First-principles data

| compound | system | method | remark | result |
|---|---|---|---|---|
| V_As near the Al₂O₃/In₀.₅Ga₀.₅As(110) interface | 5.0 Å into the In0.5Ga0.5As from interface 1, the upper (110) face of In0.5Ga0.5As against Al2O3, at a site bonded to 2 Ga + 2 In | hybrid DFT (HSE06) | one site in one model; one charge is only metastable; includes a wider rearrangement of the stack; not converged with the cell's size; this method missed its lab check; includes rebonding | mass-weighted distortion ΔQ (-1/-3) 20.3 amu^½ Å |
| amorphous multicomponent oxide with In, Ga and Zn cations in a mole ratio of 2:1:2 | O atom (neighbours Zn at 1.95 Å (which has 4 O), Ga at 2.07 Å (5 O), In at 2.21 Å (6 O), In at 2.29 Å (6 O); 3.53 Å from the defect) at an O vacancy holding one H (charge +1; as H on metal; the missing O was bonded to 2 Ga and 1 Zn; nearest metals Ga at 1.7 Å, Zn at 2.1 Å, Ga at 2.8 Å, Zn at 2.9 Å and In at 3.4 Å) | HSE06 ΔSCF on r2SCAN geometries | not checked against measurements; a learned potential made the glass; includes a lasting rearrangement of the glass; without the cell's charged background, about 0.2 eV higher per unit of positive charge | O 1s XPS binding energy shift vs. the mean over O atoms in the defect-free film 0.14 eV |
| elementary step SiI₃N(C(CH₃)(NCH₃))(CH₃)* → SiI₂N(C(CH₃)(NCH₃))(CH₃)* + I* on CoSi₂(110) with mixed Co/Si termination | - | RPBE//rev-vdW-DF2 | the saddle has no imaginary mode on a rigid slab; DFT didn't follow the whole path | saddle-point energy with respect to the gaseous reactant 1.41 eV |
| amorphous gallium-zinc oxide (5:1 Ga:Zn) | Ga atom (bonded to 5 O; 2.51 Å from the defect) at interstitial H (charge -1; as a hydroxyl; nearest metals Zn at 2.5 Å, Ga at 2.5 Å, Zn at 2.6 Å, Ga at 2.8 Å and Ga at 3.0 Å) | LAK on r2SCAN geometries | such values missed their lab check; a learned potential made the glass; metals trap two of the electrons | ⁷¹Ga quadrupolar coupling constant C_Q 25.1 MHz |